Calculations on the reaction [C6H5N]H* + Cu(hfac)2 → [C6H5N]Cu(hfac)* + Hhfac (Cu(hfac)2 = bis(hexafluoroacetylacetonato)copper) at a full inhibitor layer of aniline (bound by aniline → C6H6N* + ½ H2; 5.4 per nm²) on bare copper(111) (surface cell area 1.48 nm²) with rev-vdW-DF2//r²SCAN+rVV10 (remark: not checked against measurements; a lower path may exist; from a constrained structure, not a true saddle) yield an E_TS − E(separated reactants) of 5.21 eV.
Calculations on the reaction Hf(NMe2)4 → Hf(NMe2)3* + NMe2* (Hf(NMe2)4 = tetrakis(dimethylamido)hafnium) at a full inhibitor layer of butyltrihydroxysilane (bound by Si(nBu)(OH)3 → SiC4H11O3* + ½ H2; 5.1 per nm²) on bare ruthenium(0001) (surface cell area 1.57 nm²) with r²SCAN+rVV10 (remark: not checked against measurements; a surface atom is drawn up, over an unknown barrier; from a constrained structure, not a true saddle; includes a rearrangement of the surface; the inhibitors move aside, over an unknown barrier) yield an E_TS − E(separated reactants) of 5.94 eV, an E_a from the adsorbed state of 6.61 eV and a TS energy on the inhibited surface relative to that on the uninhibited surface, each at its best site of 9.13 eV.
Calculations on the reaction Hf(NMe2)4 → HfC8H24N4(H)* (in which the surface's O-H bond parts, with what it took from the surface in brackets; Hf(NMe2)4 = tetrakis(dimethylamido)hafnium) at a full inhibitor layer of 1-octanethiol (bound by OctSH + OH* → C8H17S* + H2O; 4.2 per nm²) on amorphous HfO2 with 6.7 OH per nm² (1.19 nm² cell) with HSE06-D3(BJ)//r²SCAN+rVV10 (remark: not checked against measurements; from a constrained structure, not a true saddle; one patch of a glass that a learned potential made) yield an E_TS − E(separated reactants) of 3.31 eV and an E_a from the adsorbed state of 3.96 eV.
Calculations on the reaction RuCpEt(CO)2 → Ru(C5H5)Et(CO)* + CO (RuCpEt(CO)2 = dicarbonyl(cyclopentadienyl)(ethyl)ruthenium) at a full inhibitor layer of acetic acid (bound by AcOH + OH* → C2H3O2* + H2O; 3.4 per nm²) on amorphous SiO₂ with 4.1 OH per 100 Å² of surface (surface cell area 1.45 nm²) with rev-vdW-DF2//r²SCAN+rVV10 (remark: not checked against measurements; an unconfirmed saddle; one patch of a glass that a learned potential made; the slab has a lower form) yield an E_TS − E(separated reactants) of 1.79 eV, an E_a from the adsorbed state of 2.44 eV and a TS energy on the inhibited surface relative to that on the uninhibited surface, each at its best site of 0.37 eV.
Calculations on the reaction Ta(NtBu)(NMe2)3 → Ta(NtBu)(NMe2)2* + NMe2* (Ta(NtBu)(NMe2)3 = (tert-butylimido)tris(dimethylamido)tantalum) at a full inhibitor layer of (dimethylamino)trimethylsilane (bound by SiMe3(NMe2) → SiC5H14N* + ½ H2; 2.0 per nm²) on bare molybdenum(110) (surface cell area 1.54 nm²) with optB88-vdW//r²SCAN+rVV10 (remark: not checked against measurements; from a constrained structure, not a true saddle; the inhibitors move aside, over an unknown barrier) yield an E_TS − E(separated reactants) of 1.11 eV, an E_a from the adsorbed state of 2.05 eV and a TS energy on the inhibited surface relative to that on the uninhibited surface, each at its best site of 4.56 eV.
Calculations on the reaction Ru(tmm)(CO)3 → Ru(tmm)(CO)2* + CO* (Ru(tmm)(CO)3 = tricarbonyl(trimethylenemethane)ruthenium) at a full inhibitor layer of imidazole (bound by imidazole → C3H3N2* + ½ H2; 3.9 per nm²) on clean TiN(100) (surface cell area 1.78 nm²) with optB88-vdW//r²SCAN+rVV10 (remark: not checked against measurements; from a constrained structure, not a true saddle; the inhibitors move aside, over an unknown barrier) yield an E_TS − E(separated reactants) of 1.08 eV and a TS energy on the inhibited surface relative to that on the uninhibited surface, each at its best site of 1.65 eV.
Calculations on the reaction [C2H3O2]* + MoCl5 → Cl* + [C2H3O2]MoCl4* at a full inhibitor layer of acetic acid (bound by AcOH + OH* → C2H3O2* + H2O; 5.7 per nm²) on wurtzite-structure (B4) CoO(0001) with 5.7 bridging OH per nm², standing in for the native oxide of cobalt (surface cell area 1.40 nm²) with r²SCAN+rVV10 (remark: not checked against measurements; from a constrained structure, not a true saddle; its electronic state is in doubt; the top may be a constrained point on the way into the layer) yield an E_TS − E(separated reactants) of 0.11 eV.
With optB88-vdW//r²SCAN+rVV10, we obtain for the reaction Mo(CO)6 → Mo(CO)5* + CO at a full inhibitor layer of trimethoxy(phenyl)silane (bound by SiPh(OMe)3 + H* → SiC8H11O2* + CH4O; 1.8 per nm²), less one molecule per cell, on amorphous Al2O3 with 7.2 OH per nm² (1.11 nm² cell) (remark: not checked against measurements; one patch of a glass that a learned potential made; the slab has a lower form) an E_TS − E(separated reactants) of 0.18 eV, an E_a from the adsorbed state of 1.18 eV, an energy change of reaction from isolated reactants to adsorbed products of -0.31 eV and a reaction energy from the separated reactants to the separated products of -0.21 eV.